DFT results

MnPt2Ni9 (P-3m1)
functional: DFT-PBEsol
mixing enthalpy with respect to Pm-3m MnNi<sub>3</sub> and Pm-3m PtNi<sub>3</sub>: 7.668 meV per atom
ν<sub>VRH</sub>: 0.304
v<sub>L</sub> (polycrystal): 5.492 km/s
transverse sound velocity v<sub>t</sub> of the polycrystalline aggregate: 2.917 km/s
Debye temperature from elastic constants: 430.8 K